DFT results

* chalcopyrite CuGaS2, Sn_Cu defect, 1 out of 8: PBEsol substitution energy E_sub 2.64 eV
* IrPt4Pd3 [C2/m], Zn substituting for Pd (next to 4 Pd and 8 Pt), 1 in 12: r²SCAN substitution energy E_sub -1.35 eV
* CdHg4Zn3S8 [P3m1, #156], Mg_Zn defect (site 3 of 3), 1 out of 9: r²SCAN substitution energy E_sub -1.51 eV
* Pt2Si [I4/mmm], Bi substituting for Pt, 1 in 32: r²SCAN+SOC substitution energy E_sub 4.56 eV
* YZrBi [I4/mmm, #139], Pb_Bi defect, 1 out of 10: PBEsol substitution energy E_sub 0.55 eV
* Ta2Mo3 [I4/mmm, #139], substitutional vanadium on the Mo site (14-fold site), 1 out of 15: MACE-MPA-0 (machine-learned potential) substitution energy E_sub 0.08 eV
* L12 Fe3Ga [Pm-3m], Li substituting for Fe, 1 in 24: MACE-MPA-0 (machine-learned potential) substitution energy E_sub 0.13 eV
* Sc2TiMnSi2 [P-4m2, #115], Fe_Mn defect, 1 out of 4: SevenNet-l3i5 (machine-learned potential) substitution energy E_sub -0.19 eV
* trirutile Ta2VO6, Li_Ta defect, 1 out of 8: r²SCAN (remark: not the ground state) substitution energy E_sub 1.40 eV
* Ba2Au3Ga4Ge [C222, #21], Cd_Ga defect (site 2 of 3), 1 out of 12: r²SCAN substitution energy E_sub 0.23 eV
* wurtzite-stannite Cu2CdSiS4, Rh_Cu defect, 1 out of 8: r²SCAN substitution energy E_sub 1.58 eV
* K2NbSnO6 [Fm-3m, #225], Pb_Sn defect, 1 out of 4: HSE06 substitution energy E_sub 3.07 eV
* NaAsS2 [Cc, #9], Cl_S defect (4-fold site), 1 out of 16: PET-OMat-S (machine-learned potential) substitution energy E_sub -0.33 eV
* TiMo2S6 [Cm, #8], substitutional vanadium on the Mo site (site 2 of 2), 1 out of 6: HSE06+D3(BJ) substitution energy E_sub -0.15 eV
* NiAg7 [Fm-3m, #225], Cd_Ag defect (next to 12 Ag), 1 out of 28: vdW-DF-cx (remark: doubtful: it includes the strain energy of another functional's geometry) substitution energy E_sub -0.20 eV
* ScHfPd4Si2 [Amm2, #38], In_Si defect (next to 6 Pd and 3 Sc), 1 out of 8: PBEsol substitution energy E_sub 1.34 eV